rev-vdW-DF2 gives the reaction Pt(CH3)2(Cp)* → Pt(CH3)(Cp)* + CH3* on Si-terminated PtSi(011) (axes b < a < c) (remark: the barrier may be far too high, as the path may not begin at the reactant's lowest pose) a Pt-C distance in the transition state (breaking bond) of 2.32 Å, a magnitude of the transition state's imaginary frequency (rigid slab) of 121 cm-1, a net Bader charge on the adsorbate in the transition state of -1.02 e and a zero-point correction to the forward barrier of -0.04 eV.
rev-vdW-DF2 gives the surface reaction Pt(CH3)3_ads → Pt(CH3)2_ads + CH3_ads over Pt(111) a Pt-C distance in the transition state (breaking bond) of 2.17 Å, a magnitude of the transition state's imaginary frequency (rigid slab) of 160 cm-1, a net Bader charge on the adsorbate in the transition state of 0.23 e and a zero-point correction to the forward barrier of -0.08 eV.